Calculated properties

Crystal  Space group  Case  Theory  Remark  Result
Gd₂₄Ga₇SbO₄₈  No. 8  -  r2SCAN  -  atomic volume 14.0 Å³/atom
CuBeGaSe3  Cm  -  HSE06+D3  -  E_form -0.68 eV atom⁻¹
CdZnTe₂  No. 122  interstitial O atom  r²SCAN+rVV10  -  interstitial oxygen binding energy 0.43 eV; effective volume of one added oxygen atom 12.1 Å3; M_tot(host cell + one O atom) − M_tot(host cell) 0.00 μ_B
Sr₄MnTi₃O₁₂  No. 229  neutral O vacancy  r2SCAN  -  total magnetic moment difference (cell with one vacancy minus perfect cell) 0.00 μ_B
(041) Ca₃Au₃In surface  No. 63  -  r2SCAN  -  E_surf 0.75 J/m^2
(105) TaNb₂C₃ surface  No. 71  -  r2SCAN  -  workfunction 3.67 eV
CaHg₃  No. 194  -  r²SCAN+rVV10  -  atomic volume 23.8 Å³/atom
Ca4Ta6O19  I23  -  r²SCANh  -  theoretical minimum vertical gap between the valence and conduction bands 4.16 eV; theoretical band gap including spin-orbit coupling 4.17 eV; density ρ 6.51 g cm⁻³; decomposition energy ΔE_d (compound minus competing phases) 118 meV atom⁻¹
Zr₂BCl₂  No. 166  -  vdW-DF3-opt2  -  E_form -1.55 eV atom⁻¹
ZrCr₅P₃  No. 11  -  r2SCAN  -  E_form -0.61 eV atom⁻¹
(021) La₂Pt₃GaSi₄ surface  No. 72  -  r2SCAN  -  E_surf 1.32 J/m^2
(001) Ti₃ZnB₄ surface  No. 47  -  the study of adsorption in HSE06 (starting from r²SCAN's structures)  -  ΔE_ads(CO) at the HSE06 level -3.815 eV
BaRh₅As₃  No. 63  -  r2SCAN  -  atomic volume 17.8 Å³/atom
(110) V₂FeGe surface  No. 131  -  r2SCAN  -  workfunction 4.45 eV
Cu₂HgGeSeS₃  No. 8  Mo-for-Cu substitution  a hydrogen-like model (on r²SCAN's band mass)  a hydrogen-like estimate  donor level below the CBM 0.01 eV
Ta₆Mo₅Pt  No. 123  -  a learned potential, on a structure that the potential relaxed and DFT didn't  -  mean atomic volume of the structure optimised with a machine-learned potential and not with DFT 16.56 Å³/atom; MLIP formation energy (MLIP-relaxed structure, no DFT relaxation) -0.253 eV atom⁻¹; MLIP energy above competing phases (MLIP-relaxed structure, no DFT relaxation) 41 meV atom⁻¹
CdZn3Se4  I-42m  -  r²SCAN+rVV10  -  E_form -0.80 eV atom⁻¹
LTT La₂CoO₄  -  ion: O, by: vacancy, directions: 3  r²SCAN (on a learned potential's structures, which DFT didn't relax again where its forces were small, with any size correction from that potential's own relaxations)  here with no correction for the supercell's size  3D O vacancy migration barrier 1.29 eV
YHf₃N₄  No. 12  -  r2SCAN  -  shear elastic modulus 170 GPa; Young's modulus 415 GPa
(112) Sc₂Ni₂Si surface  No. 71  treated as non-magnetic  PBEsol  -  E_surf 1.66 J/m^2
Y₄IrGa₁₂  No. 229  -  r2SCAN  -  shear elastic modulus 60 GPa; Young's modulus 148 GPa
Co25Ru4  I-43m  -  r2SCAN  -  bulk modulus 227 GPa
Nb₂SeF₁₄  No. 14  -  r²SCAN+rVV10  -  bulk modulus 12 GPa
LaNb(PO4)2(SO4)  Cc  (010) surface  r²SCAN+rVV10  -  E_surf 1.04 J/m^2